{"compound": "spinel zinc gallate", "system": "Zn-site Be, 1-in-4 replacement", "method": "r2SCAN+rVV10", "ΔE_sub [eV]": -1.41}
{"compound": "orthorhombic Ge6Si5C", "space_group": "No. 25", "system": "Si-site Al (site 2 of 5), 1-in-20 replacement", "method": "MS-PBEl", "remark": "doubtful: it includes the strain energy of another functional's geometry", "ΔE_sub [eV]": -0.32}
{"compound": "CoPd3Si4", "space_group": "Pm", "system": "Bi substituting for Si (site 4 of 4), 1 in 16", "method": "TM", "remark": "doubtful: it includes the strain energy of another functional's geometry", "ΔE_sub [eV]": 2.28}
{"compound": "Cs2NbClI5", "space_group": "I4mm", "system": "Te substituting for Cl, 1 in 4", "method": "DFT (LDA)", "remark": "doubtful: it includes the strain energy of another functional's geometry", "ΔE_sub [eV]": 1.99}